Calculated properties

Calculations on aqueous-phase scission of the silicon–oxygen bond in Si(OH)₃-OSiH₃ (a molecular model for SiO₂) by the OH⁻ ion (2 further explicit waters, etchant at 1 mol/L, associative path) with PBE0-D3(BJ)/SMD//B3LYP-D4 (remark: this method missed its lab check) yield a Gibbs free energy of association of the separated reactants into the reactant complex at 25 °C of -27.4 kJ/mol, a G(TS1) − G(separated reactants) for Si–O formation at 25 °C of 28.9 kJ/mol, a G_rel of the intermediate (adduct, 25 °C, separated reactants as reference) of 0.0 kJ/mol, a Gibbs energy at 25 °C of the second transition state, where the silicon–oxygen bond breaks, referenced to infinitely separated reactants of 19.7 kJ/mol and a free energy of the product complex with respect to the isolated reactants at 25 °C of -31.7 kJ/mol.

Calculations on HNMe2 adsorbed on bare β-Mo2N(001) (coverage 0.69 per nm², intact) with r2SCAN+rVV10 (remark: the surface is metastable, as it has a lower form) yield a d_min(N_ads-Mo_surf) of 2.30 Å, a maximum change in C–N bond length upon adsorption of 0.022 Å and a maximum change in C–H bond length upon adsorption of -0.013 Å.

With r²SCAN, we obtain for HfBe₅ in P6/mmm (r2SCAN structure) a vF (Fermi-surface average) of 5.49 ×10⁵ m/s.

With r²SCAN, we obtain for O at a vacancy trap on the Pd sublattice of Pd₂Si in P6̄2m (the lowest of the inequivalent Pd sites, O next to 2 Si, including the vacancy's formation, O taken from O2 gas, removed Pd referred to the pure element) (remark: not checked against measurements; the whole cell distorts, so it may depend much on the cell's size) a solution energy E_sol excluding zero-point energy of -0.15 eV and a solution energy E_sol including zero-point energy of -0.13 eV.

Calculations on the etch step (*Ge)2GeF2 + H2O(g) → (*Ge)GeF2(OH) + *GeH (H2O breaking the Ge-Ge back bond; once the site has reacted with 1 HF) on Ge(100)-(2×1), with one H on each dimer atom (1.28 nm² cell) with HSE06-D3(BJ)//r2SCAN+rVV10 with a ωB97M-V cluster correction (remark: not checked against measurements) yield an E_ads = E(surface + reactant) − E(surface) − E(reactant) of -0.34 eV and a product energy relative to the separated reactants of 0.20 eV.

Calculations on a Bᵢ center in c-Si (charge 0, spin 1/2, about Cs symmetry, nucleus: Si with 4 Si at 2.35 to 2.36 Å, 5.61 Å from the atom with the most spin, mean of 2 alike) with HSE06 (remark: this charge is never the stable one; the isotropic part lacks core polarization) yield a weakest principal silicon-29 hyperfine coupling of -20.4 MHz, a ²⁹Si hyperfine parameter A2 (principal values ordered by magnitude) of -21.0 MHz and a largest-magnitude principal value of the ²⁹Si hyperfine tensor of -27.5 MHz.

With B3LYP-D4/C-PCM, we obtain for the first intermediate in the aqueous cleavage of the Si-N bond of Si(NH2)2(OH)-NHSiH3 (a cluster model of silicon nitride) by HF with HCl (3 further explicit waters, etchant at 1 mol/L, its parts already together, associative path; at this point: adduct) an internuclear distance of the scissile Si–N bond to the leaving group of 1.710 Å, a new Si–F bond length of 1.701 Å and a ∠(new bond, bond to LG) of 92 °.

Calculations on gaseous GaCl2(Me-amd) (name: dichloro(N,N'-dimethylacetamidinato)gallium) with B2GP-PLYP-D3(BJ)//ωB97X-D3(BJ) (remark: not checked against measurements) yield a vertical IE of 8.65 eV, an adiabatic ionization energy of 8.30 eV, an adiabatic EA with rearrangement of the anion of 0.32 eV and an E(neutral) − E(anion) at the rearranged anion geometry of 2.98 eV.

Calculations on CHC(C)O on the (211) surface of rhodium precovered with 5.6 oxygen atoms per nm² (1.07 nm² cell) with optB88-vdW//rev-vdW-DF2 (remark: the same calculation in rev-vdW-DF2 missed its lab check on clean surfaces; the search may have missed a lower arrangement of the layer) yield a reaction energy to form it from the gases CH₄, H₂O and H₂ of 4.34 eV and an adsorption energy difference from the bare surface (positive if weaker) of 0.85 eV.

With r2SCAN+rVV10, we obtain for a 6-atom Mo cluster on bare C54-TiSi2(001) (unreacted with the surface) (remark: this method missed its lab check; rests on an intact structure that is metastable against reacting with the surface; the program warned about an electronic state; the thin slab distorts; the surface is metastable, as it has a lower form) an energy of the heaped or upright form less the flat-lying form of -0.13 eV.

With HSE06, we obtain for a vacant O site with 2 N occupying 2 adjacent O sites, near the amorphous HfO₂/amorphous In₂O₃ interface (2.0 Å into the amorphous HfO2 from interface 1) (remark: one site in one model) a net spin polarization N↑ − N↓ in charge state +2 of 0.00 μ_B.

Calculations on a Ga atom (with a share of the trapped electrons; neighbours O at 1.98, 2.04, 2.04 and 2.05 Å; nearest metal Ga at 2.56 Å; 1.64 Å from the defect) at an O vacancy (charge 0; the missing O was bonded to 3 Ga; nearest metals Ga at 1.5 Å, Ga at 1.6 Å, Ga at 2.3 Å, In at 3.1 Å and Ga at 3.4 Å) in non-crystalline In-Ga oxide of metal composition In:Ga = 1:5 with LAK ΔSCF on r2SCAN geometries (remark: not checked against measurements; a learned potential made the glass) yield a Ga 2p binding energy relative to the average for gallium in the defect-free film of -0.03 eV.

With PBEsol, we obtain for a single Mo adatom on Ta(110) with Ir in a quarter of its top layer (remark: not checked against measurements; the added element's arrangement is assumed) an activation energy for adatom hopping along the easiest direction of 1.562 eV and an exchange diffusion barrier with a surface atom of 1.337 eV.

With a collision-limit estimate on ωB97M-V//PBE0-D3(BJ), we obtain for the gas-phase reaction Ge(OMe)2 → Ge(OMe) + OMe (remark: not checked against measurements) a common logarithm of an upper bound on the high-pressure-limit rate constant in s⁻¹ at 200 °C of -23.4, a common logarithm of an upper bound on the high-pressure-limit rate constant in s⁻¹ at 300 °C of -16.1 and a common logarithm of an upper bound on the high-pressure-limit rate constant in s⁻¹ at 400 °C of -11.0.

With r²SCAN, we obtain for O interstitial in amorphous In-Ga-Zn-O (In:Ga:Zn = 2:1:1) (at a site where it rests at charge 0 as a peroxide ion, with O bonded to Ga at 1.87 Å, In at 2.22 Å, and O bonded to Zn at 2.12 Å, In at 2.13 Å, In at 2.50 Å) (remark: a learned potential made the glass; not checked against measurements, and a related check on crystals missed; one site in one model; includes a lasting rearrangement of the glass) a (0/−2) charge transition level above the VBM of 0.55 eV.

Calculations on a C atom (bonded to 3 H and C; one of 2 alike) of intact adsorbed AlMe2(OiPr) on bare (111)-oriented iridium surface (coverage 0.98 per nm²) with PBEsol ΔSCF on r2SCAN+rVV10 geometries (remark: its lab check passed, but had no case like this; partly dissociated, with a bond stretched by over 18%) yield a C 1s core-level binding energy relative to EF (calibrated against one experimental peak) of 284.29 eV.